Simulation summary

[PW91] moissanite-6H (carborundum), started as P63mc (form 2) (remark: doubtful: it includes the strain energy of another functional's geometry): formation energy per atom = -0.26 eV per atom; vs expt.: formation enthalpy -65.2 kJ/mol (6H, 298 K)